Simulation summary

Crystal & System & Functional & Remark & Result \\
\hline
gas-phase dissociative ionization e⁻ + AlH(iPr) → Al(iPr)⁺ + H + 2 e⁻ & - & PBE0-D3(BJ)//ωB97X-D3(BJ) & not checked against measurements & thermochemical threshold at 0 K 9.10 eV \\
*CH$_{2}$CH → *C$_{2}$H$_{2}$ + *H over Ir(111) & - & RPBE//rev-vdW-DF2 & - & forward activation barrier from the adsorbed reactant 0.38 eV \\
polar Pca2₁ phase of HfO$_{2}$ with 12.5 cat.% Al and compensating vacancies on 3.12% of O sites & (001) growth plane, -2% biaxial strain, disorder represented by a single quasi-random Hf$_{28}$Al$_{4}$O$_{62}$ supercell & r2SCAN+rVV10 & a more distorted form of the stress-free polar phase is lower & effective coordination number of aluminum 5.0; mean bond length at Al sites 1.881 Å; effective coordination number of hafnium 6.5; mean bond length at Hf sites 2.105 Å; effective coordination number of oxygen 3.2; mean bond length at O sites 2.071 Å \\
Fe(PF$_{3}$)$_{2}$ + PF$_{3}$⁺ product channel in the gas-phase dissociation of Fe(PF$_{3}$)$_{3}$⁺ & - & ωB97M-V//ωB97X-D3(BJ) & not checked against measurements & energy of dissociation at 0 K 6.05 eV \\
C at the coincidence interface of Cu(111) with Al-terminated wurtzite AlN(0001) & one solute atom per 0.72 nm², matched at 13:9 surface cells, rotated by 13.9°, AlN strained by -2.2% and -2.2% & r2SCAN & this method missed its lab check; an idealized interface, with no sites tried inside the AlN; the conductor would break within itself first; includes a transfer of charge that parted faces wouldn't have & Rice-Wang embrittlement energy per solute atom, signed negative for embrittlers and positive for cohesion enhancers, solute ending up on the AlN fracture surface -1.01 eV; W$_{sep}$(segregated) − W$_{sep}$(clean) per unit area, solute on the AlN fracture surface -0.22 J/m^2 \\
clean CoSi$_{2}$(111) surface with Si–Co–Si trilayer termination & S atom (in SH; bonded to H, and to Si and Co of the surface) of reacted H2S (split into SH (on Co and Si) and H (on Co)), areal coverage of 0.91 per square nanometer & r2SCAN on r2SCAN+rVV10 geometries & other products may be lower & ground-state q$_{Bader}$(S) -0.53 e; Bader charge on S in the core-hole state, including the charge of the hole -0.45 e; Bader electrons gained by the adsorbate upon core-hole creation (overestimates the charge transfer) 0.60 \\
Ti(CH3CH(CH3)O)3(CH3C(CH3)O) adsorbed on Si/Ti-terminated C54-TiSi2(131) (axes a < b < c) & - & RPBE//rev-vdW-DF2 & the same calculation in rev-vdW-DF2 missed its lab check & reaction energy to form it from solid titanium and gaseous CH$_{4}$, H$_{2}$O and H$_{2}$ 6.66 eV \\
H$_{3}$O⁺-mediated Ge–O bond hydrolysis in GeCl$_{3}$–OGeH$_{3}$ (GeO$_{2}$ cluster model) in aqueous solution & 3 additional explicit water molecules, 1 M etchant, associative mechanism & ωB97M-V/SMD//B3LYP-D4 & this method missed its lab check & relative Gibbs energy of the post-reaction complex (25 °C, separated reactants as zero) 42.0 kJ/mol \\
a-InGaZnO$_{4}$ (low density, 5.53 g/cc) & Ga atom (bonded to 4 O; 3.32 Å from the defect) at an O vacancy (charge +2; the missing O was bonded to 2 In and 2 Ga; nearest metals In at 2.3 Å, Ga at 2.5 Å, In at 2.6 Å, Ga at 3.0 Å and Ga at 3.3 Å) & r2SCAN & not checked against measurements; a learned potential made the glass; without the cell's charged background, about 0.2 eV higher per unit of positive charge; with the core hole its sign may differ & initial-state Ga 1s binding energy relative to the average for gallium in the defect-free film -0.07 eV; initial-state Ga 1s core-level binding energy shift relative to the same atom in the defect-free structure 0.03 eV \\
gas-phase dissociative ionization e⁻ + Ru(EtCp)Me(CO) → RuMe(CO) + EtCp⁺ + 2 e⁻ & - & B2GP-PLYP-D3(BJ)//ωB97X-D3(BJ) & not checked against measurements; a ground state's spin is unsure & thermochemical threshold at 0 K 11.91 eV \\
clean monoclinic WO$_{3}$(001) & ordered monolayer of the alcohol C10H5F17O (R-OH → RO* + H*, R = 1H,1H,2H,2H-perfluorodecyl, H* on a surface anion), coverage 3.69 molecules nm⁻², 2 per surface cell & r2SCAN+rVV10 on rev-vdW-DF2 geometries & not checked against measurements; protons moved, so the layer isn't quite the equation's product & monolayer formation energy per molecule from the uncoated substrate and the vapor (negative values favorable) -2.09 eV \\
c-Si & Gd$_{\mathrm{Si}}$, off-centre Gd configuration with q = +1, phonon–electron scattering omitted & r2SCAN + T-matrix and Boltzmann transport & this method missed its lab check on dopants that give free carriers & critical defect density n$_{c}$ for a 10% loss of lattice thermal conductivity (LTC) at room temperature 1.2e+18 cm^-3; critical defect density n$_{c}$ for a 50% loss of lattice thermal conductivity (LTC) at room temperature 2.5e+19 cm^-3 \\